Simulation summary

Calculations on O-site H in corundum-type Ga<sub>2</sub>O<sub>3</sub> (charge state +1) with DFT-HSE06 yield a separation between the hydrogen atom and each of its 2 nearest gallium atoms of 1.87 angstrom, a radial force constant k<sub>r</sub> between H and each of its 2 nearest Ga neighbours of -0.2 eV/Å², a distance from H to each of its 3rd to 4th closest Ga neighbors of 2.40 angstrom and a H–Ga stretching force constant for the 3rd to 4th nearest Ga atoms of -0.9 eV/Å².
Calculations on As-site H in AsGa (net charge -2, off-centre H in the optimised geometry, akin to an interstitial with an adjacent vacancy) with DFT-r2SCAN yield a shortest H–Ga distance among the neighbors of H and of its initial site of 1.62 angstrom, a d(H–Ga) for the 2nd closest Ga neighboring H or its starting site of 1.83 angstrom, a H–Ga distance (3rd to 4th nearest Ga among the neighbors of H and of its initial site) of 3.13 angstrom and an interatomic distance from H to each of its 2 nearest As among the neighbours of H and of its original site of 3.16 angstrom.
Calculations on interstitial H in GaP (charge state -1) with DFT-r2SCAN yield a nearest-neighbor H–Ga distance of 1.73 angstrom, a bond-stretching force constant k between H and its nearest Ga neighbor of 3.6 eV/Å², an interatomic distance r between H and its 2nd–4th closest Ga atoms of 2.36 angstrom, a H–Ga stretching force constant for the 2nd to 4th nearest Ga atoms of -0.8 eV/Å², a separation between the hydrogen atom and each of its 3 nearest phosphorus atoms of 2.77 angstrom and a radial force constant k<sub>r</sub> between H and each of its 3 nearest P neighbours of 1.6 eV/Å².
With DFT-r2SCAN, we obtain for H on Sb's site in zinc-blende GaSb [F-43m] (charge -2, H relaxed off the site, like an interstitial beside a vacancy) a shortest H–Ga distance among the neighbors of H and of its initial site of 1.69 angstrom, a d(H–Ga) for the 2nd closest Ga neighboring H or its starting site of 1.73 angstrom, an interatomic distance from H to each of its 2 nearest Sb among the neighbours of H and of its original site of 3.37 angstrom and a H–Ga distance (3rd to 4th nearest Ga among the neighbors of H and of its initial site) of 3.44 angstrom.